First-principles data

formula, system, theory, remark, initial-state Bader charge of C (no core hole) [e], "final-state Bader charge of C, including the core-hole charge [e]", "number of electrons gained by the adsorbate on core-hole formation from Bader analysis, which overestimates the charge transfer"
(0001)-oriented α-Al2O3 with its surface hydroxylated to 15.3 bridging OH per nm², "C atom (in C5H5Mg; bonded to H, 2 C and Mg; one of 5 alike) of the adsorbed product of the step O-H* + MgCp2 → O-Mg(C5H5)* + CpH, at a coverage of 0.73/nm²", r²SCAN on r²SCAN+rVV10 geometries, the product may have lower forms, -0.14, -1.26, 0.09